First-principles data

| compound | space group | system | method | orientationally averaged κ_ph at T = 300 K from the BTE with HSE06 force constants and an artificial mass for one element [W/mK] | maximum directional κ_lat at T = 300 K from the phonon BTE with HSE06 force constants and an artificial mass for one element [W/mK] | lattice thermal conductivity along the least conductive direction at 300 K (BTE, HSE06, atomic mass of one element changed) [W/mK] | phonon thermal conductivity anisotropy (highest/lowest direction) at 300 K from the Boltzmann equation in HSE06, with mass substitution on one element | average isotopically pure lattice thermal conductivity at 300 K (BTE, HSE06, atomic mass of one element changed) [W/mK] | mean frequency-normalised phonon broadening at 300 K from HSE06 Boltzmann transport with one element's atomic mass artificially changed [%] |
|---|---|---|---|---|---|---|---|---|---|
| magnesium zirconium trioxide | R3̄, No. 148 | temperature: 300, mass of: Zr, mass: 118.7 | Boltzmann equation in the hybrid HSE06, with Zr's mass set to 118.7 | 7.97 | 8.00 | 7.93 | 1.01 | 8.10 | 2.01 |